First-principles data

| compound | theory | remark | bond dissociation energy at 0 K [eV] |
|---|---|---|---|
| the gas-phase dissociation SnCl2(NH3) → SnCl2 + NH3 | ωB97M-V//ωB97X-D3(BJ) | not checked against measurements | 0.91 |